{"formula": "La2WO4(TeO3)2", "sg": "C2/c", "xc": "r²SCAN", "field gradient Vzz (Te) [×10²¹ V/m²]": -45.7, "field gradient's asymmetry (Te)": 0.10}